La3Zn2Ga (Cmmm), (100) surface, 7.8 Å film by hybrid DFT (HSE06) (remark: doubtful) => density of states N(E) averaged over approximately E$_F$ ± 0.2 eV 0.578 states/eV per atom
Mo4 Ta1 Ti2 W2 (C2/m), (001) face, 6.7 Å thick layer by DFT (PBEsol) => density of states N(E) averaged over approximately E$_F$ ± 0.2 eV 1.117 states/eV per atom
Cu2 Hf1 (P6/mmm), (10-11) face, 6.7 Å thick layer by hybrid DFT (HSE06) => density of states N(E) averaged over approximately E$_F$ ± 0.2 eV 0.516 states/eV per atom
Ba2 Ir1 O4 (I4/mmm) by DFT (r2SCAN) => density of states N(E) averaged over approximately E$_F$ ± 0.2 eV 0.519 states/eV per atom
As3 Mo2 (P2$_1$/m), (001) face, 8.6 Å thick layer by DFT (r2SCAN) => density of states N(E) averaged over approximately E$_F$ ± 0.2 eV 0.691 states/eV per atom
Cu1 In1 (P6/mmm), (10-10) face, 6.1 Å thick layer by DFT (r2SCAN) (remark: doubtful) => density of states N(E) averaged over approximately E$_F$ ± 0.2 eV 0.417 states/eV per atom
Ag2 In1 Zr1 (P4mm), (110) face, 6.8 Å thick layer by hybrid DFT (HSE06) => density of states N(E) averaged over approximately E$_F$ ± 0.2 eV 0.488 states/eV per atom
Ga1 Ni1 Rh2 Sc4 (R-3m), (10-10) face, 6.5 Å thick layer by optB88-vdW => density of states N(E) averaged over approximately E$_F$ ± 0.2 eV 0.777 states/eV per atom
RhPdAs, (10-10) film, about 11 Å thick (on the ordered crystal's own axes), with Pt for the outermost Pd by SOGGA => density of states N(E) averaged over approximately E$_F$ ± 0.2 eV 0.410 states/eV per atom
Ru2RhCoAl4 (R3m), (11-20) surface, 4.2 Å film by hybrid DFT (HSE06) => density of states N(E) averaged over approximately E$_F$ ± 0.2 eV 0.393 states/eV per atom, spin polarization near E$_F$ -14.04 %, highest spin moment of any atom 1.928 μB
Ag1 Ca1 Sr1 (C2/m), (110) face, 4.0 Å thick layer by hybrid DFT (HSE06) => density of states N(E) averaged over approximately E$_F$ ± 0.2 eV 0.759 states/eV per atom
Hf1 Mg1 Sc2 (P4/mmm) by WC => density of states N(E) averaged over approximately E$_F$ ± 0.2 eV 1.099 states/eV per atom, average band velocity magnitude at E$_F$ 2.109 10⁵ m/s
C3 Si5 (P3m1), (11-20) face, 4.8 Å thick layer by DFT (r2SCAN) => density of states N(E) averaged over approximately E$_F$ ± 0.2 eV 0.104 states/eV per atom
Fe1 Ta6 V1 (I4/mmm) by hybrid DFT (HSE06) => density of states N(E) averaged over approximately E$_F$ ± 0.2 eV 0.733 states/eV per atom
Ni3Sn2Sb2 (Cm), (010) surface, 10.1 Å film by GAM => density of states N(E) averaged over approximately E$_F$ ± 0.2 eV 0.540 states/eV per atom
TaCu5 (P4/mmm), (110) surface, 7.7 Å film by DFT (r2SCAN) => density of states N(E) averaged over approximately E$_F$ ± 0.2 eV 0.588 states/eV per atom
K1 O3 Ru1 (R-3m), (10-11) face, 8.9 Å thick layer by AM05 => density of states N(E) averaged over approximately E$_F$ ± 0.2 eV 0.590 states/eV per atom
Ba1 In5 Y4 (P4/mmm), (110) face, 10.7 Å thick layer by DFT (r2SCAN) => density of states N(E) averaged over approximately E$_F$ ± 0.2 eV 0.660 states/eV per atom
Ta10Nb (C2/m), (001) surface, 21.3 Å film by HSE12s => density of states N(E) averaged over approximately E$_F$ ± 0.2 eV 1.042 states/eV per atom
YRuSb2 (P4/nmm), (101) surface, 11.8 Å film by DFT (PBEsol) => density of states N(E) averaged over approximately E$_F$ ± 0.2 eV 0.542 states/eV per atom
Co1 Ni1 Pt2, thin (100)-oriented layer, ~9 Å thick ({110} of the parent tetragonal lattice) by DFT (r2SCAN) (remark: doubtful: the cell isn't fully relaxed) => density of states N(E) averaged over approximately E$_F$ ± 0.2 eV 0.845 states/eV per atom, spin polarization near E$_F$ -56.01 %, highest spin moment of any atom 2.284 μB
Cu1 P2 Zr1 (P4/nmm), (100) face, 3.6 Å thick layer by MS-B86bl (remark: doubtful) => density of states N(E) averaged over approximately E$_F$ ± 0.2 eV 0.507 states/eV per atom
Hf1 Si1 W1, thin (100)-oriented layer, approximately 10 Å thick by DFT (PBEsol) => density of states N(E) averaged over approximately E$_F$ ± 0.2 eV 0.615 states/eV per atom
Hf1 P2 Sc1 (R-3m), (10-10) face, 10.6 Å thick layer by r2SCAN+SOC => density of states N(E) averaged over approximately E$_F$ ± 0.2 eV 0.461 states/eV per atom
Nb2 Si6 Ta1 (C222), (001) face, 13.1 Å thick layer by WC => density of states N(E) averaged over approximately E$_F$ ± 0.2 eV 0.614 states/eV per atom
TaAs (P63/mmc), (10-10) surface, 11.6 Å film by r2SCAN+D3(BJ)-ATM => density of states N(E) averaged over approximately E$_F$ ± 0.2 eV 0.555 states/eV per atom
Ga1 In1 Pd2 (P6$_3$/mmc) by rev-vdW-DF2 => density of states N(E) averaged over approximately E$_F$ ± 0.2 eV 0.273 states/eV per atom
Cu1 Ir1 Ti4 (P4/mmm), (110) face, 8.5 Å thick layer by r2SCAN+SOC => density of states N(E) averaged over approximately E$_F$ ± 0.2 eV 0.910 states/eV per atom
C1 Hf1 N3 Zr3 (P4mm), (110) face, 11.4 Å thick layer by rev-vdW-DF2 (remark: doubtful) => density of states N(E) averaged over approximately E$_F$ ± 0.2 eV 0.351 states/eV per atom
Ag1 In1 Ni2 (P-3m1), (10-10) face, 10.2 Å thick layer by r2SCAN+rVV10 => density of states N(E) averaged over approximately E$_F$ ± 0.2 eV 0.647 states/eV per atom
PtAl, (110) film, about 9 Å thick, with Ga for the outermost Al by DFT-LDA => density of states N(E) averaged over approximately E$_F$ ± 0.2 eV 0.441 states/eV per atom
Ag1 Al4 Ge2 Y1 (R-3m), (11-20) face, 4.2 Å thick layer by DFT (PBEsol) => density of states N(E) averaged over approximately E$_F$ ± 0.2 eV 0.574 states/eV per atom